Simulation summary

formula, symmetry, system, theory, volume per atom [Å³ per atom]
hexagonal LiSe, #194, -, GGA-PBEsol, 18.7
tetragonal VNi, #123, uniaxially strained by +1% along [001], WC, 11.6
monoclinic Au7Cu2, #12, -, HSE, 16.4
KOsAlH6, P312, -, GGA-PBEsol, 11.4